Simulation summary

Calculations on RbLa2Se3 (P63/mmc) with r2SCAN yield a formation enthalpy of -2.13 eV/atom.
Calculations on ZrRhP (Pnma) with r2SCAN+rVV10 yield a degree of elongation of the equilibrium particle shape of 1, a flatness of the crystal's equilibrium form of 1.06, an area fraction of the dominant facet family in the Wulff shape of 37 %, an average surface energy of the equilibrium crystal shape of 2.207 J m-2, an E_f of a 5 nm nanoparticle of -1.145 eV/atom and an equilibrium morphology sphericity of 0.93.